First-principles data

According to r2SCAN, BaMnNH (P4/nmm) has a largest atomic moment of 3.49 μB, a magnetisation of 0.00 T and a lead of parallel spins over the best other order of -740 meV per magnetic atom.